Q: What does HSE06 on r2SCAN geometries give for O on As's site at the As core of the Frank partial of vacancy type in GaAs (space group F-43m) (Burgers vector 1/3⟨111⟩, line along ⟨110⟩, fault plane (111), lowest core structure found, one defect per 16.0 Å of line) (remark: the same calculation in r2SCAN missed its lab check in Si; the clean core has a lower form, which was corrected for; includes the potential of a charged line, which depends on the cell)?
A: The dislocation binding energy of the defect with charge +1, positive if attractive is 1.79 eV and the dislocation binding energy of the defect with charge -1, positive if attractive is 1.94 eV.

Q: What does HSE06 on r2SCAN geometries give for boron interstitial at the Si-core 90-degree Shockley partial in SiC (space group #216) (Burgers vector 1/6⟨112⟩, line along ⟨110⟩, glide plane (111), core structure: glide set, with the double-period reconstruction, one defect per 12.3 Å of line) (remark: the same calculation in r2SCAN missed its lab check in Si)?
A: The binding energy to the dislocation (positive = attractive) for a mid-gap Fermi level, charge state +1 at the core and +3 in the bulk is 2.50 eV, the dislocation binding energy of the defect with charge +3, positive if attractive is 1.08 eV, the dislocation binding energy of the defect with charge +2, positive if attractive is 2.03 eV and the dislocation binding energy of the defect with charge +1, positive if attractive is 3.24 eV.

Q: What does dielectric-dependent r2SCAN hybrid on r2SCAN geometries give for nickel on the aluminum sublattice at a threading mixed dislocation with b = 1/3⟨11-23⟩ in AlN (space group #186) (Burgers vector 1/3⟨11-23⟩, line along [0001], glide plane (1-100), lowest core structure found, one defect per 10.0 Å of line) (remark: the same calculation in r2SCAN missed its lab check in Si; may not be converged with the cell's size)?
A: The dislocation binding energy of the defect with charge -1, positive if attractive is 1.55 eV.

Task: estimate the HSE06 on r2SCAN geometries result for Mn replacing Ga at an edge-type threading dislocation with an a-type Burgers vector in GaN (space group #186) (Burgers vector 1/3⟨11-20⟩, line along [0001], glide plane (1-100), core structure: 8 ring, one defect per 10.4 Å of line) (remark: the same calculation in r2SCAN missed its lab check in Si; the clean core has a lower form, which was corrected for).
Answer: binding energy to the dislocation (positive = attractive) for a mid-gap Fermi level, charge state -1 at the core and 0 in the bulk 1.36 eV, dislocation binding energy of the defect with charge +1, positive if attractive 1.85 eV and dislocation binding energy of the defect with charge -1, positive if attractive 1.38 eV

Q: What does HSE06 on r2SCAN geometries give for substitutional As on the Si site at the 90° Shockley partial dislocation in Si (space group #227) (Burgers vector 1/6⟨112⟩, line along ⟨110⟩, glide plane (111), core structure: glide set, with the single-period reconstruction, one defect per 15.4 Å of line) (remark: the same calculation in r2SCAN missed its lab check)?
A: The defect–dislocation interaction energy, attraction counted as positive, Fermi energy 0.1 eV above the valence band edge is 0.15 eV and the defect–dislocation interaction energy, attraction counted as positive, Fermi energy 0.98 eV above the valence band edge is 0.56 eV.

Q: What does HSE06 on r2SCAN geometries give for O_Sb at the Sb core of the 30° Shockley partial dislocation in AlSb (space group #216) (Burgers vector 1/6⟨112⟩, line along ⟨110⟩, glide plane (111), core structure: glide set, with its core atoms paired along the line, one defect per 17.5 Å of line) (remark: the same calculation in r2SCAN missed its lab check in Si; includes the potential of a charged line, which depends on the cell)?
A: The dislocation binding energy of the defect with charge -1, positive if attractive is 1.94 eV.

Task: estimate the DFT-PBEsol result for Ag replacing W at a ⟨100⟩ dislocation of edge character in W (space group #229) (Burgers vector ⟨100⟩, line along ⟨011⟩, glide plane (011), one defect per 8.9 Å of line) (remark: the same calculation in r2SCAN missed its lab check).
Answer: dislocation binding energy Eb (Eb > 0 means attraction) 1.67 eV

Task: estimate the HSE06 on r2SCAN geometries result for substitutional Cr on the Ge site at a perfect screw dislocation in Ge (space group #227) (Burgers vector 1/2⟨110⟩, line along ⟨110⟩, core structure: glide set, reconstructed with a double period, one defect per 16.1 Å of line) (remark: the same calculation in r2SCAN missed its lab check in Si; an electronic state is unsure).
Answer: defect–dislocation interaction energy, attraction counted as positive, Fermi energy 0.17 eV above the valence band edge 1.16 eV and defect–dislocation interaction energy, attraction counted as positive, Fermi energy 0.42 eV above the valence band edge 1.35 eV

Task: estimate the RPBE on PBEsol geometries result for V on Ir's site at the 1/2⟨110⟩ 60° dislocation in Ir (space group Fm-3m) (Burgers vector 1/2⟨110⟩, line along ⟨110⟩, glide plane (111), one defect per 8.1 Å of line) (remark: the same calculation in r2SCAN missed its lab check in other metals).
Answer: dislocation binding energy Eb (Eb > 0 means attraction) 0.21 eV

Task: estimate the RPBE on PBEsol geometries result for interstitial Au at the 1/2⟨110⟩ edge dislocation in Au (space group Fm-3m) (Burgers vector 1/2⟨110⟩, line along ⟨112⟩, glide plane (111), one defect per 10.0 Å of line) (remark: the same calculation in r2SCAN missed its lab check in other metals; may not be converged with the cell's size).
Answer: dislocation binding energy Eb (Eb > 0 means attraction) 1.74 eV

Q: What does RPBE on PBEsol geometries give for Mo on Nb's site at the 1/2⟨111⟩ screw dislocation in Nb (space group Im-3m) (Burgers vector 1/2⟨111⟩, line along ⟨111⟩, one defect per 8.5 Å of line) (remark: the same calculation in r2SCAN missed its lab check in other metals; only the best place tried, as it's hardly bound or is repelled)?
A: The dislocation binding energy Eb (Eb > 0 means attraction) is -0.01 eV.

Task: estimate the DFT-r2SCAN result for Ge_C at a 60-degree perfect dislocation in C (space group #227) (Burgers vector 1/2⟨110⟩, line along ⟨110⟩, glide plane (111), core structure: glide set, with a 5/7 ring and its core atoms paired along the line, one defect per 10.1 Å of line) (remark: this method missed its lab check in Si).
Answer: dislocation binding energy of the defect with charge 0, positive if attractive 4.94 eV